First-principles data

BaFeN2 [Cmce] by r²SCAN shifted to the HSE06 gap → n(0) 3.26, electronic part of the relative permittivity (εel) 10.6, index of refraction at 589 nm 3.23, zero-frequency electronic birefringence Δn(0) 0.865, 589 nm birefringence 0.222, direct absorption edge (α = 1 μm⁻¹) 1.76 eV
F6HgNaRb2 [I4/m, no. 87] by r²SCAN shifted to the HSE06 gap → n(0) 1.73, electronic part of the relative permittivity (εel) 2.98, index of refraction at 589 nm 1.41, zero-frequency electronic birefringence Δn(0) 0.079, 589 nm birefringence 0.319, direct absorption edge (α = 1 μm⁻¹) 1.49 eV